Computed values

HSE gives the Zr_Ga defect in hexagonal gallium(III) nitride (in the q = +1 charge state) (remark: from a small supercell, whose images affect the defect strongly) an on-site force constant of Zr along the softest direction of 24.4 eV/Å², an on-site IFC of Zr (intermediate axis) of 29.2 eV/Å² and a Zr self-force constant along the stiffest principal axis of 29.2 eV/Å².

optB88-vdW on rev-vdW-DF2 geometries predicts that an ordered monolayer of the carboxylic acid C19H38O2 (R-COOH → RCOO* + ½ H2, R = octadecyl) on bare W(110) (3.54 molecules per nm², 1 per cell) (remark: this kind of calculation missed its lab check; such changes were mostly too negative; noisy by about 0.05 eV; a carboxylate has bent over, and binds through its carbon too) has a work-function modification Δϕ due to the coating of -1.04 eV.